Simulation summary

Formula; Case; Functional; Remark; NQCC C_Q for ¹⁷O [MHz]
amorphous phase of InGaZnO4 (270 K/ps quench); O atom (bonded to 3 In and 1 Ga at 1.89 to 2.38 Å), non-defective cell, melt-quench realization 6; LAK on r2SCAN geometries; "such values missed their lab check; a learned potential made the glass"; -2.37
amorphous mixed oxide of indium, gallium and zinc in the atomic proportions 1:3:2; O atom (bonded to 1 In, 1 Ga and 1 Zn at 1.85 to 2.05 Å), non-defective cell, melt-quench realization 4; HSE06 on r2SCAN geometries; "such values missed their lab check; a learned potential made the glass"; 6.02